| Compound | Symmetry | System | Theory | Remark | Result |
|---|---|---|---|---|---|
| RbKZrF6 | P312 | - | r²SCAN | - | direction-averaged optical dielectric constant 1.868; orientationally averaged refractive index in the long-wavelength limit 1.367; Δn (n_e − n_o) -0.027 |
| PdPbF6 | R-3m | - | LDA | - | direction-averaged optical dielectric constant 3.931; orientationally averaged refractive index in the long-wavelength limit 1.983 |
| RbIn2TlSe4 | P-6m2, hexagonal | -2% biaxial strain in the (10-10) plane | GGA-PBEsol | doubtful | direction-averaged optical dielectric constant 9.777; orientationally averaged refractive index in the long-wavelength limit 3.127 |
| MgZnCdSe2Te | P1, triclinic | - | GGA-PBEsol | doubtful | direction-averaged optical dielectric constant 6.937; orientationally averaged refractive index in the long-wavelength limit 2.634 |
| Li2PbSnS2Se2 | C2, monoclinic | - | r²SCAN | - | direction-averaged optical dielectric constant 6.989; orientationally averaged refractive index in the long-wavelength limit 2.644 |
| K2NaRhH6 | P-3m1, trigonal | - | BLYP | - | direction-averaged optical dielectric constant 2.647; orientationally averaged refractive index in the long-wavelength limit 1.627; Δn (n_e − n_o) -0.026 |
| Ag2H6N2IBr | Pm, monoclinic | - | r²SCAN+D3(BJ) | - | direction-averaged optical dielectric constant 3.606; orientationally averaged refractive index in the long-wavelength limit 1.899 |
| Na2YSbTe4 | P2/m | on the lattice of Na2LaSbTe4 | GGA-PBEsol | doubtful | direction-averaged optical dielectric constant 10.95; orientationally averaged refractive index in the long-wavelength limit 3.309 |
| Sc3Al3N2O6 | C2/m, monoclinic | - | r²SCAN | - | direction-averaged optical dielectric constant 4.319; orientationally averaged refractive index in the long-wavelength limit 2.078 |
| Cs3RbN6I2 | P4, tetragonal | - | GGA-PBEsol | - | direction-averaged optical dielectric constant 3.062; orientationally averaged refractive index in the long-wavelength limit 1.750; Δn (n_e − n_o) -0.124 |
| MgIn2GeN4 | I-42m, tetragonal | - | r²SCAN+D3(BJ)-ATM | doubtful | direction-averaged optical dielectric constant 6.026; orientationally averaged refractive index in the long-wavelength limit 2.455 |
| CsPbBr3 | I4/mcm | +1.6% biaxial strain in the (110) plane, other dimensions held | r²SCAN | - | direction-averaged optical dielectric constant 3.936; orientationally averaged refractive index in the long-wavelength limit 1.984 |
| Ba4B2O6BrCl | P3m1, trigonal | - | GGA-PBEsol | - | direction-averaged optical dielectric constant 3.280; orientationally averaged refractive index in the long-wavelength limit 1.811; Δn (n_e − n_o) -0.055 |
| Sn3GeO8 | P-4m2, tetragonal | -2% biaxial strain in the (110) plane | N12 | - | direction-averaged optical dielectric constant 3.914; orientationally averaged refractive index in the long-wavelength limit 1.978 |
| Mg3ScGaO6 | R3m, rhombohedral | - | SOGGA | - | direction-averaged optical dielectric constant 3.618; orientationally averaged refractive index in the long-wavelength limit 1.902; Δn (n_e − n_o) -0.066 |
| Cd2BeSeTe2 | Imm2, orthorhombic | - | GGA-PBEsol | doubtful | direction-averaged optical dielectric constant 8.632; orientationally averaged refractive index in the long-wavelength limit 2.938 |
| Cu2InAlO4 | C2/m | - | GGA-PBEsol | doubtful | direction-averaged optical dielectric constant 5.493; lattice thermal conductivity (κ_xx + κ_yy + κ_zz)/3 at 300 K 18.50 W/(m·K); average κ_L at 300 K (isotopically pure) 18.67 W/(m·K); orientationally averaged refractive index in the long-wavelength limit 2.344 |
| Cu2Ga2SSe3 | C2, monoclinic | - | r²SCAN | doubtful | direction-averaged optical dielectric constant 8.912; orientationally averaged refractive index in the long-wavelength limit 2.985 |
| Sr2HgO2Cl2 | C2/m | - | AM05 | - | direction-averaged optical dielectric constant 3.537; orientationally averaged refractive index in the long-wavelength limit 1.881 |
| Rb2PdTe2 | Immm, orthorhombic | - | r²SCAN | doubtful | direction-averaged optical dielectric constant 6.592; orientationally averaged refractive index in the long-wavelength limit 2.567 |
| KGaS3 | Cmc2_1, orthorhombic | - | GGA-PBEsol | doubtful | direction-averaged optical dielectric constant 8.368; orientationally averaged refractive index in the long-wavelength limit 2.893 |
| Cu3VSe3Te | R3m, rhombohedral | - | LDA+U | doubtful | direction-averaged optical dielectric constant 8.528; orientationally averaged refractive index in the long-wavelength limit 2.920 |
| CdPbTe2 | R3m, rhombohedral | - | GGA-PBEsol | doubtful | direction-averaged optical dielectric constant 9.594; orientationally averaged refractive index in the long-wavelength limit 3.098 |
| Na2LiAg3C6 | R32, rhombohedral | - | r²SCAN+D4 | - | direction-averaged optical dielectric constant 3.578; orientationally averaged refractive index in the long-wavelength limit 1.892; Δn (n_e − n_o) 0.465 |
| K3RbAg2Sb2 | Pm, monoclinic | - | r²SCAN+D4 | - | direction-averaged optical dielectric constant 6.368; orientationally averaged refractive index in the long-wavelength limit 2.523 |
| CaBi2S2O2 | Cm, monoclinic | - | GGA-PBEsol | doubtful | direction-averaged optical dielectric constant 6.992; orientationally averaged refractive index in the long-wavelength limit 2.644 |
| double perovskite strontium aluminum tantalate | Fm-3m, cubic | - | GGA-PBEsol | - | direction-averaged optical dielectric constant 4.386; orientationally averaged refractive index in the long-wavelength limit 2.094; Δn (n_e − n_o) 0.000 |
| Na2Mg2PSb | P4mm, tetragonal | - | GGA-PBEsol | doubtful | direction-averaged optical dielectric constant 8.431; orientationally averaged refractive index in the long-wavelength limit 2.904 |
| KRbMg2Sb2 | P4mm, tetragonal | - | r²SCAN+D3(BJ) | - | direction-averaged optical dielectric constant 6.540; orientationally averaged refractive index in the long-wavelength limit 2.557 |
| TaPO5 | P4/nmm | - | r²SCAN+D3(BJ) | - | direction-averaged optical dielectric constant 3.716; orientationally averaged refractive index in the long-wavelength limit 1.928; Δn (n_e − n_o) 0.053 |
| KAgCdS2 | P2/c, monoclinic | - | r²SCAN+D4 | - | direction-averaged optical dielectric constant 4.452; orientationally averaged refractive index in the long-wavelength limit 2.110 |
| CaGa2Bi2O7 | R32, rhombohedral | - | SOGGA | - | direction-averaged optical dielectric constant 4.059; orientationally averaged refractive index in the long-wavelength limit 2.015; Δn (n_e − n_o) -0.183 |